Simulation summary

r²SCAN run on zircon-type ZrSiO4, La_Zr-H_i complex, charge 0 (remark: such values missed their lab check; the frozen core may make Si's shifts 10 to 20% too large) finished: initial-state ΔBE(Si 2p) vs. defect-free crystal (single atom at r = 2.3 Å from defect center) = 0.38 eV, initial-state ΔBE(Si 2p) vs. defect-free crystal (single atom at r = 2.9 Å from defect center) = -0.09 eV
r²SCAN run on alpha-quartz SiO2, C_O-Li_i complex, charge -1 (remark: such values missed their lab check) finished: initial-state ΔBE(Si 2p) vs. defect-free crystal (single atom at r = 5.1 Å from defect center) = -0.06 eV, initial-state ΔBE(O 1s) vs. defect-free crystal (single atom at r = 5.2 Å from defect center) = -1.24 eV